Calculated properties

diamond (carbon), Co_C, charge -1, spin 1, about C3v symmetry, nucleus: C with 4 C at 1.53 to 1.55 Å, 3.86 Å from the atom with the most spin, mean of 3 alike
functional: DD-PBE0 on HSE06 geometries
isotropic ¹³C hyperfine coupling constant: 4.88 MHz
b(¹³C) (where A∥ = a + 2b): 0.66 MHz
Voronoi atomic spin population ρ: 0.008 electrons

3C-silicon carbide, Cu_Si, 3C polytype, charge -2, spin 1/2, about C1 symmetry, nucleus: C with 4 Si at 1.87 to 1.91 Å, 4.76 Å from the atom with the most spin, the lower in isotropic coupling's size of 2 such
functional: DD-PBE0 on HSE06 geometries
isotropic ¹³C hyperfine coupling constant: 9.03 MHz
b(¹³C) (where A∥ = a + 2b): 1.72 MHz
Voronoi atomic spin population ρ: 0.016 electrons